Simulation summary

compound  space group  method  remark  net magnetization [μB per atom]
HfV2O6  C2/m  DFT-HSE06  the magnetic order is undecided  0.00
C14 TaMn2  -  DFT-r2SCAN  -  0.00
Sb(AsF6)(OH)Cl3  Pnma  r2SCAN+rVV10  -  0.00
laihunite (Fe3Si2O8)  -  r2SCAN+U  -  0.00
Ti3ON  R3c  DFT-r2SCAN  -  0.00
Ta2AuAl3  P63/mmc  DFT-r2SCAN  -  0.00
Bi3FeO6  Cmc21  r2SCAN+U  -  0.00
MgGeP2  I-42d  DFT (LDA)  -  0.00
Th2CuB10  Pbam  DFT-r2SCAN  -  0.00
cubic ZnTe  -  r2SCANh  -  0.00
BaSnS3  Pnma  HSE06+D3  -  0.00
Rb2In2As2O  P63/mmc  r2SCAN+rVV10  -  0.00
YFe2Al  Pmma  DFT-r2SCAN  the magnetic order is undecided  1.05
Al4SiO8  P21  DFT-r2SCAN  -  0.00
YbSn  P4/mmm  r2SCAN+rVV10  -  0.00
CaCu2P2  I4/mmm  DFT-r2SCAN  -  0.00